First-principles data

crystal; space group; functional; mean Bader charge on silver atoms [e]; mean Bader charge on gallium atoms [e]; mean Bader charge on aluminum atoms [e]
Ag4Ga2Al; P-1; DFT-r2SCAN; -0.26; 0.05; 0.95